{"compound": "orthorhombic As1 Sr1(100) slab", "space_group": "Immm", "system": "d_slab = 6.9 Å", "method": "r²SCAN", "surface energy [J/m2]": 0.73}
{"compound": "tetragonal Cu1 Pt2 Ti1(110) slab", "space_group": "P4/mmm", "system": "d_slab = 6.8 Å", "method": "TM", "density of states within about 0.2 eV of the Fermi level [states/eV per atom]": 0.431}
{"compound": "tetragonal Ga1 Sc3 Zn2(110) slab", "space_group": "P4/mmm", "system": "d_slab = 4.7 Å", "method": "HSEsol", "calculated band gap [eV]": 0.00}
{"compound": "plumboselite (Pb₃SeO₅)", "system": "2D sheet, 1-layer slab", "method": "HSE", "remark": "doubtful: it includes the strain energy of another functional's geometry", "formation energy [eV/atom]": -0.98}
{"compound": "TaMo2ReSe8", "space_group": "Pmm2", "method": "HISS", "largest spin moment on one atom [μB]": 0.653}
{"compound": "trigonal Al1 As2 In2 P1", "space_group": "P3m1", "system": "Hg on the Al site (Hg_Al) (next to 1 As and 3 P), substituted fraction x = 1/8", "method": "SCAN+rVV10", "calculated widest gap near the Fermi level [eV]": 0.631, "calculated gap between filled and empty levels [eV]": 0.000}
{"compound": "monoclinic Li2 S4 Th1 Tl2", "space_group": "C2/m", "method": "HSE", "calculated widest gap near the Fermi level [eV]": 2.640, "calculated gap between filled and empty levels [eV]": 2.640}
{"compound": "monoclinic Co1 O4 Sb1", "space_group": "C2/c", "method": "PET-OMat-S (machine-learned potential)", "bulk modulus [GPa]": 46}
{"compound": "triclinic Ag1 Cr3 O8", "space_group": "P-1", "system": "neutral missing Cr atom (v_Cr) (4-fold site), 36 atoms per supercell", "method": "r²SCAN", "net spin moment of the cell [μB]": 5, "largest spin moment on one atom [μB]": 1.543}
{"compound": "tetragonal Br1 In1 O4 Sb2", "space_group": "P4/mmm", "system": "neutral missing O atom (v_O), supercell size: 32 atoms, reference: pure elements", "method": "SevenNet-0 (machine-learned potential)", "formation energy [eV]": 3.23}
{"compound": "monoclinic Al5 In3 P6 Sb2", "space_group": "Cm", "system": "neutral missing P atom (v_P) (site 1 of 6), 48 atoms per supercell", "method": "r²SCAN", "density of states within about 0.4 eV of the Fermi level [states/eV per atom]": 0.088}
{"compound": "triclinic S2 Sb6 Se4 Te3", "space_group": "P-1", "method": "r2SCAN+D3(BJ)", "formation energy [eV/atom]": -0.19}
{"compound": "cubic Cr1 Mn2 Ni1(110) slab", "space_group": "Fm-3m", "system": "d_slab = 8.0 Å", "method": "r²SCAN", "surface energy [J/m2]": 1.75}
{"compound": "monoclinic Mo3 S2 Se6 Ti1", "space_group": "Cm", "method": "LDA", "density of states within about 0.4 eV of the Fermi level [states/eV per atom]": 0.349}
{"compound": "monoclinic Li8 Na7 Pb1 S8", "space_group": "Cm", "system": "large pair separation", "method": "r2SCAN+rVV10", "interaction energy of the pair (negative for attraction) [eV]": -0.117}
{"compound": "monoclinic Br4 Cr1 Li1", "space_group": "P2/m", "method": "rVV10", "bulk modulus [GPa]": 22}
{"compound": "tetragonal Al1 Cu1 Mg2", "space_group": "P4mm", "system": "Zn on the Mg site (Zn_Mg) (next to 1 Al, 4 Cu and 8 Mg), substituted fraction x = 1/16", "method": "GGA-PBEsol", "substitution energy [eV]": 0.05}
{"compound": "rhombohedral C4 Nb2 Ta1 W1(11-20) slab", "space_group": "R3m", "system": "d_slab = 7.8 Å", "method": "HSEsol", "calculated band gap [eV]": 0.00}
{"compound": "alpha-tungsten diphosphide", "method": "r2SCAN-L", "density of states within about 0.2 eV of the Fermi level [states/eV per atom]": 0.310}
{"compound": "Sc8As3SeS4", "space_group": "R-3m", "system": "Sn substituting for As, 1 in 6", "method": "GGA-PBEsol", "substitution energy [eV]": 2.16}
{"compound": "Rb2NbO3F", "system": "(100) film, about 10 Å thick", "method": "GGA-PBEsol", "ionization potential [eV]": 3.79}
{"compound": "Zr3Ti3NiSb2", "space_group": "P31m", "system": "neutral Sb-on-Ti antisite, 27-atom cell", "method": "r2SCAN+rVV10", "density of states within about 0.4 eV of the Fermi level [states/eV per atom]": 0.784}
{"compound": "tetragonal Bi2 Mg1 Ni2 Zr1(110) slab", "space_group": "I-42d", "system": "d_slab = 8.7 Å", "method": "LDA", "remark": "doubtful: it includes the strain energy of another functional's geometry", "surface energy [J/m2]": 1.38}
{"compound": "tetragonal Ge1 Mn2", "space_group": "I4/mmm", "system": "Fe on the Mn site (Fe_Mn) (12-fold site), 25% Fe substitution", "method": "AM05", "density of states within about 0.4 eV of the Fermi level [states/eV per atom]": 0.798, "spin polarisation near the Fermi level [%]": -1.16, "net spin moment of the cell [μB]": 8.934, "largest spin moment on one atom [μB]": 2.471}